{"formula": "Ti5Co6Cu", "sg": "Immm", "case": "+3% uniaxial strain along [001]", "xc": "LDA", "mean density of states in a window of roughly ±0.4 eV centred on EF [states/eV per atom]": 0.973}
{"formula": "K4Cu2AsSb", "sg": "Amm2", "xc": "HSE", "formation energy per atom [eV per atom]": -0.42}
{"formula": "Ba2SnO2Se2", "sg": "P21/m", "xc": "WC", "calculated energy gap [eV]": 1.54}
{"formula": "ordered GaAs0.25Sb0.75", "sg": "I-42m", "xc": "HSE", "average volume per atom [Å³ per atom]": 27.2}
{"formula": "C32H30O8S2", "sg": "P-1", "case": "at 1.5 GPa", "xc": "v2-sregTM", "remark": "doubtful", "effective mass of electrons [m0]": 3.71}
{"formula": "ordered Hf0.5Zr0.5SnS4", "sg": "C2/m", "case": "+1.2% biaxial strain in the (001) plane", "xc": "r²SCAN", "maximum first-shell Sn–neighbour separation r_max [angstrom]": 2.628, "lattice strain perpendicular to the (001) planes [%]": -0.528}
{"formula": "VPd2Au", "sg": "Cmcm", "xc": "HSE", "remark": "not the ground state", "mean density of states in a window of roughly ±0.2 eV centred on EF [states/eV per atom]": 0.386, "spin polarization P close to the Fermi level [%]": 44.72, "maximum atom-resolved spin moment [Bohr magnetons]": 2.376}
{"formula": "V2PdLi", "sg": "P4/mmm", "xc": "PBEsol+DMFT", "maximum PM-phase persistent d-shell moment [Bohr magnetons]": 0.514, "largest instantaneous d-shell magnetic moment [Bohr magnetons]": 2.035, "mass enhancement factor": 1.486}